Calculated properties

At the DFT (r2SCAN) level, Li4YTaO6 [No. 5] shows a volume per atom of 10.6 A^3/atom.
According to DFT (r2SCAN), YScAu2Ga2 [No. 164] has a DOS(EF) (with SOC) of 0.34 per eV per atom.
At the r2SCAN shifted to the HSE06 gap level, Cs2BaNpF8 [No. 119] shows a direct absorption onset at α = 1 μm⁻¹ of 6.65 eV, a theoretical onset energy in excess of the band gap Eg of 2.50 eV, a direct absorption onset at α = 10 μm⁻¹ of 7.04 eV, a direct absorption coefficient at 589 nm of 0.00 per μm and a theoretical maximum power conversion efficiency of a 0.5 μm thick solar cell from direct absorption of 0.0 %.
At the DFT (r2SCAN) level, Ca3RhAl3Si2 [No. 189] shows a CIELAB lightness of 75, a CIELAB a* of -2, a CIE b* of 4 and a C* (CIELAB color) of 5.
According to r2SCAN+U+rVV10, K3Ti2Br9 [P21] has a spacing between the uppermost valence band and the next one of like spin of 0.06 eV.
At the DFT (r2SCAN) level, the 119Sn Mössbauer effect in La2GaSn2 [No. 12] shows an average isomer shift relative to CaSnO3 or SnO2 of 1.92 mm/s.
At the DFT (r2SCAN) level, CuPtGaO4 [No. 74] shows a pressure derivative of the band gap of 5.7 meV/GPa, a theoretical hydrostatic deformation potential of the gap (dE_g/dlnV) of -0.99 eV, a theoretical direct-gap volume deformation potential aV of -1.59 eV and an inverse volume compressibility of 173 GPa.
According to DFT (r2SCAN), ThCoGe [No. 63] has a ρλ product along the least favorable axis of 23.9 ×10⁻¹⁶ Ω m² and a degree of spin polarization of the current of -23 %.